Calculated properties

AuZn3 (R-3m) by PET-OMAD-S (machine-learned potential) => formation energy -0.1 eV per atom; vs measured: AuZn3 (Pm-3n): formation enthalpy -0.243 eV/atom (298 K)
Ru2FePb (Fm-3m) by AM05 => magnetic moment 1.0 μB per atom
Al2PAs (R3m), +3% biaxial strain in the (0001) plane by GGA-PBE => calculated band gap 1.4 eV
Ba2NiMoSe6 (Fm-3m), at a pressure of 6 GPa by GGA-PBEsol => lattice constant a 9.618 Å, density 6.743 g/cm³, mean distance to the nearest neighbour 2.567 Å, shortest distance from Mo to its first shell of neighbours 2.466 Å, longest distance from Mo to its first shell of neighbours 2.466 Å, change in volume -6.946 %
TiNbRu2 (P4/mmm) by revPBE => density of states within about 0.2 eV of the Fermi level 0.824 states/eV per atom, mean Fermi velocity 3.299 10⁵ m/s
Y2ZnP2Br2 (R3m) by r²SCAN => formation energy -1.4 eV per atom
HfTiN2 (P4/mmm) by MACE-MPA-0 (machine-learned potential) => bulk modulus 267 GPa
MgCdAlGa3Se8 (R3m) by PBE+D3(BJ) (remark: doubtful: it includes the strain energy of another functional's geometry) => formation energy -0.6 eV per atom